Simulation summary

DFT (r2SCAN) predicts that TiTa$_3$ (P4/mmm, No. 123) has an interband ε2 (0.5 eV) of 130, an interband ε2 (0.75 eV) of 58, an interband ε2 (1 eV) of 30, an interband ε2 (1.25 eV) of 17, an interband ε2 (1.5 eV) of 12 and an interband ε2 (2 eV) of 6.8.

DFT (r2SCAN) predicts that TaRh$_6$Ga$_5$ (Cmmm, No. 65) has an interband ε2 (0.5 eV) of 25, an interband ε2 (0.75 eV) of 20, an interband ε2 (1 eV) of 26, an interband ε2 (1.25 eV) of 24, an interband ε2 (1.5 eV) of 18 and an interband ε2 (2 eV) of 17.

DFT (r2SCAN) gives LaPtZn$_2$Al (Imm2, No. 44) an interband ε2 (3 eV) of 9.3 and an interband ε2 (5 eV) of 6.3.

DFT (r2SCAN) gives Mg$_4$RhPt$_2$ (R$\bar{3}$m, No. 166) an interband ε2 (3 eV) of 8.6 and an interband ε2 (5 eV) of 3.8.

DFT (r2SCAN) gives WCrIr6 (P4/mmm) an interband ε2 (3 eV) of 32 and an interband ε2 (5 eV) of 10.

DFT (r2SCAN) predicts that Au$_2$ZnAl (Cm, No. 8) has an interband ε2 (3 eV) of 13 and an interband ε2 (5 eV) of 4.2.

DFT (r2SCAN) gives Ag$_8$Se (I4/mmm, No. 139) an interband ε2 (3 eV) of 6.8 and an interband ε2 (5 eV) of 4.3.

DFT (r2SCAN) predicts that PdAlO$_2$ (R$\bar{3}$m, No. 166) has an interband ε2 (0.5 eV) of 0.30, an interband ε2 (0.75 eV) of 4.4, an interband ε2 (1 eV) of 5.3, an interband ε2 (1.25 eV) of 4.3, an interband ε2 (1.5 eV) of 3.4 and an interband ε2 (2 eV) of 3.0.

DFT (r2SCAN) predicts that CaIr$_2$B$_2$ (Fddd, No. 70) has an interband ε2 (0.5 eV) of 22, an interband ε2 (0.75 eV) of 34, an interband ε2 (1 eV) of 21, an interband ε2 (1.25 eV) of 15, an interband ε2 (1.5 eV) of 18 and an interband ε2 (2 eV) of 12.

DFT (r2SCAN) gives AgGa (P-6m2) an interband ε2 (0.5 eV) of 14, an interband ε2 (0.75 eV) of 44, an interband ε2 (1 eV) of 82, an interband ε2 (1.25 eV) of 61, an interband ε2 (1.5 eV) of 41 and an interband ε2 (2 eV) of 19.

DFT (r2SCAN) predicts that Li$_2$Mn$_2$As$_2$H (I4/mmm, No. 139) has an interband ε2 (3 eV) of 6.6 and an interband ε2 (5 eV) of 7.5.

r2SCAN+rVV10 predicts that BiGe$_2$Te$_4$ (Cmcm, No. 63) has an interband ε2 (3 eV) of 15 and an interband ε2 (5 eV) of 4.7.